Calculated properties

r²SCAN run on ScInS2(11-20) (P6_3/mmc, no. 194), 5.5 Å thick finished: VBM depth below vacuum = 4.48 eV
r²SCAN+SOC run on La2AgAl7 (P4mm), Zn substituting for Al (site 4 of 5), 1 in 28 (remark: doubtful: it includes the strain energy of another functional's geometry) finished: substitutional energy = -0.20 eV
vdW-DF-C09 run on HfTi5N5 (C2/m, no. 12), W incorporated on the Hf sublattice, on 1 of 4 sublattice sites finished: near-Fermi-level density of states (DOS, window half-width ≈ 0.4 eV) = 0.478 states/eV per atom
HSE06 run on Bi2LaAlO6 (R3, no. 146) finished: ΔHf = -2.12 eV per atom
r²SCAN run on V3Se4(110) (C2/m, no. 12), 9.6 Å thick (remark: not the ground state) finished: E_surf = 0.78 J/m²
r²SCAN+D3(BJ)-ATM run on tetrapotassium decachloro-μ-oxodiruthenate (K4Ru2OCl10) (I4/mmm, no. 139), Te incorporated on the Cl sublattice (1-fold site), on 1 of 20 sublattice sites (remark: doubtful: it includes the strain energy of another functional's geometry) finished: substitutional energy = 2.37 eV
PBEsol run on Mg2CdZn4O7 (R3m, no. 160), neutral missing O atom (site 2 of 7), 42-atom supercell finished: calculated width of the largest electronic gap close to EF = 0.580 eV, calculated occupied-unoccupied gap = 0.580 eV
r²SCAN run on Sc4CS3 (I4/mmm, no. 139), Se incorporated on the S sublattice (site 2 of 2), on 1 of 12 sublattice sites finished: substitutional energy = 0.94 eV
WC run on AuSnSb(001) (P2_13, no. 198), 13.3 Å thick finished: calculated bandgap energy = 0.00 eV
r²SCAN run on ordered Mg0.5Cd0.5S0.75Se0.25 (P3m1, no. 156), In incorporated on the Cd sublattice (next to 1 S and 3 Se), on 1 of 8 sublattice sites (remark: doubtful: the moment doesn't fit the electron count, so bands are partly filled on this k-mesh) finished: net spin magnetic moment per cell = 0.778 μ_B, highest spin magnetic moment among all atomic sites = 0.193 μ_B
r²SCAN run on pyrite-type PdN2 (Pa-3) finished: calculated occupied-unoccupied gap = 0.024 eV
LDA run on LaAlGe2(001) (Cmcm, no. 63), 9.4 Å thick (remark: doubtful: it includes the strain energy of another functional's geometry) finished: E_surf = 0.61 J/m²
r²SCAN run on Ti4SnBiN2(11-20) (P-6m2, no. 187), 8.0 Å thick finished: electron work function = 3.80 eV
HSE06 run on Mg2YAg (F-43m), neutral C interstitial, 32-atom cell, from the pure elements (remark: doubtful: it includes the strain energy of another functional's geometry) finished: energy of formation = 1.35 eV
PBEsol run on Ir2CoNi(100) (I-4m2, no. 119), 7.2 Å thick finished: near-Fermi-level density of states (DOS, window half-width ≈ 0.2 eV) = 1.582 states/eV per atom, spin polarization near EF = -29.28 %, highest spin magnetic moment among all atomic sites = 1.667 μ_B
r²SCAN run on molybdenum monoarsenide (MoAs) (P-6m2, no. 187), (11-20) surface plane, 5.0 Å thick finished: average distance from each atom to its closest neighbor = 2.459 Å, extent of the slab's atomic coordinates along the surface normal = 3.977 Å, separation of the closest pair of atoms = 2.303 Å